DFT results

* diamond-cubic Ge (Fd-3m), W on Ge's site, at the measured lattice, charge 0, spin 1, about Td symmetry, nucleus: W with 4 Ge at 2.48 Å, part of the defect and with the most spin: r²SCAN on HSE06 geometries (remark: transition-metal guests' couplings missed their lab check; the orbital term is left out, and may be large; the isotropic part lacks core polarization; in a test radical the isotropic part was over 25% off the all-electron value) dipolar hyperfine constant T(¹⁸³W) (A∥ = A_iso + 2T) 0.00 MHz
* HZO (HfZrO4) (No. 7), W_Hf-Ga_Hf, polar orthorhombic phase, Hf and Zr in alternate (001) planes, charge -2, spin 3/2, about C1 symmetry, nucleus: W with 6 O at 2.05 to 2.20 Å, part of the defect and with the most spin: r²SCAN on HSE06 geometries (remark: transition-metal guests' couplings missed their lab check; the orbital term is left out, and may be large; the isotropic part lacks core polarization; in a test radical the isotropic part was over 25% off the all-electron value) dipolar hyperfine constant T(¹⁸³W) (A∥ = A_iso + 2T) -2.34 MHz
* zinc-blende SiGe (No. 216), W_Si, an ordered alloy, charge 0, spin 1, about Td symmetry, nucleus: W with 4 Ge at 2.48 to 2.49 Å, part of the defect and with the most spin: DD-PBE0 on HSE06 geometries (remark: transition-metal guests' couplings missed their lab check; the orbital term is left out, and may be large; the isotropic part lacks core polarization) dipolar hyperfine constant T(¹⁸³W) (A∥ = A_iso + 2T) 0.00 MHz
* baddeleyite-type hafnium dioxide, W_Hf-Ba_Hf, charge -1, spin 1/2, about C1 symmetry, nucleus: W with 6 O at 1.76 to 2.11 Å, part of the defect and with the most spin: r²SCAN on HSE06 geometries (remark: transition-metal guests' couplings missed their lab check; the orbital term is left out, and may be large; the isotropic part lacks core polarization; in a test radical the isotropic part was over 25% off the all-electron value) dipolar hyperfine constant T(¹⁸³W) (A∥ = A_iso + 2T) -33.3 MHz